Computed values

HISS predicts that orthorhombic tridymite (SiO$_{2}$) (space group C222$_{1}$, No. 20) (+2% biaxial strain in the (100) plane, other dimensions held) has a calculated electronic band gap of 8.20 eV. As measured, unstrained SiO2 (phase not stated) has a band gap of 9.0 eV (indirect).
BEEF-vdW gives BaCa3P4As4 (space group Cm) a heat of formation of -0.70 eV atom⁻¹.
hybrid DFT (HSE06) predicts that BaSrAg (space group I4mm, No. 107) has a second-order elastic constant C$_{33}$ of 28.63 GPa, a second-order elastic constant C$_{44}$ of 8.87 GPa, a Poisson's ratio (Voigt–Reuss–Hill average) of 0.264, a polycrystalline longitudinal sound velocity of 2.520 km s⁻¹, a shear sound speed (polycrystalline) of 1.427 km s⁻¹ and a θ$_{D}$^el of 135.9 K.
DFT (r2SCAN) gives YLuPBiO$_{8}$ (space group I$\bar{4}$m2, No. 119) (remark: without LO-TO splitting) a highest-frequency Γ mode without LO–TO splitting of 1017 1/cm.
r²SCAN+rVV10 predicts that W2Mo2Te5Se3 (space group Pm) has a mass per unit volume of 8.285 g/cm^3, a ⟨d$_{NN}$⟩ of 2.610 Å, an a-axis lattice constant of 5.963 Å, a b of 3.452 Å, a c-axis length of 13.97 Å and a β (conventional cell) of 91.16 deg.
DFT (r2SCAN) predicts that TiRhCu2 (space group P4/mmm) has a heat of formation of -0.32 eV atom⁻¹.
DFT (LDA) gives Li$_{3}$Ga (space group Fm$\bar{3}$m, No. 225) (-3.6% biaxial strain in the (110) plane) a cell volume per atom of 14.0 A^3/atom.
DFT (r2SCAN) predicts that Pb$_{2}$SnSTe$_{2}$ (space group P3m1, No. 156) (-1.6% biaxial strain in the (0001) plane) has a strain along the (0001) plane normal of 0.668 %.
PBEsol on HSE06 bands + spin-orbit coupling predicts that γ-P3N5 (space group Imm2) (-1% uniaxial strain along [100]) has a μ$_{h}$ along the stress axis at 300 K of 15.50 cm²/Vs.
r²SCAN+D3(BJ)-ATM gives ordered Ba$_{0.5}$Ca$_{0.5}$S (space group P6$_{3}$/mmc, No. 194) (remark: without LO-TO splitting) a highest-frequency Γ mode without LO–TO splitting of 316 1/cm.
DFT (r2SCAN) gives CaGa$_{2}$ (space group P6$_{3}$/mmc, No. 194) a cell volume per atom of 21.0 A^3/atom.
HSEsol gives MoRu$_{2}$Ni (space group P$\bar{6}$m2, No. 187) (at 4.5 GPa) a cell volume per atom of 12.8 A^3/atom.
hybrid DFT (HSE06) gives RbKLi$_{2}$Se$_{2}$ (space group P4mm, No. 99) (-3% biaxial strain in the (110) plane) a calculated electronic band gap of 3.51 eV.
HSE06+D3(BJ) predicts that La$_{4}$Sb$_{2}$S$_{3}$ (space group P$\bar{3}$m1, No. 164) has an average electron effective mass of 0.52 m_0.
DFT (PBEsol) gives Mg3Ta2NbPt6 (space group Cmmm) a bulk modulus of 179 GPa.
DFT (r2SCAN) predicts that MgHfN$_{2}$ (space group Pnma, No. 62) has a lowest zone-center optical phonon frequency (negative if imaginary) of 84.22 1/cm, an average κ$_{L}$ at 300 K of 24.56 W/(m K) and an average lattice thermal conductivity of the isotopically pure crystal at 300 K of 24.98 W/(m K).
DFT (r2SCAN) gives Ga$_{3}$Sb$_{3}$Te$_{4}$Se$_{2}$ (space group P$\bar{1}$, No. 2) a lowest zone-center optical phonon frequency (negative if imaginary) of -61.94 1/cm.
hybrid DFT (HSE06) predicts that In$_{3}$Al$_{2}$P$_{4}$Sb (space group R3m, No. 160) (+3% biaxial strain in the (0001) plane) has a calculated electronic band gap of 0.31 eV.
mBEEF predicts that thortveitite-type Sc$_{2}$Si$_{2}$O$_{7}$ (+1.5% biaxial strain in the (100) plane) has an E$_{strained}$ − E$_{unstrained}$ of 4.137 meV/atom and an average in-plane stress (tensile positive) of 3.855 GPa.
DFT (PBEsol) predicts that Na$_{2}$Fe$_{2}$OTe$_{2}$ (space group I4/mmm, No. 139) (on the lattice of Na2Fe2OSe2) has a total magnetic moment per atom of 0.86 μB per atom.
r²SCAN+SOC gives Au$_{5}$Al$_{3}$ (space group Cmmm, No. 65) a density of states within about 0.2 eV of the Fermi energy of 0.209 states/eV per atom.
DFT (r2SCAN) gives ordered Sn$_{0.3}$Si$_{0.7}$ (space group R3m, No. 160) (on the lattice of Ge3Si7) (remark: without LO-TO splitting) a highest-frequency Γ mode without LO–TO splitting of 559 1/cm.
hybrid DFT (HSE06) gives CsZnSb (space group F$\bar{4}$3m, No. 216) a heat of formation of 0.07 eV atom⁻¹.
DFT (PBEsol) gives Hf$_{3}$Ru$_{2}$Cu (space group P4/mmm, No. 123) (remark: doubtful) a ρ$_{ph}$(300 K) in the ab plane of 20.59 μΩ cm and an electron-phonon coupling parameter of 0.444.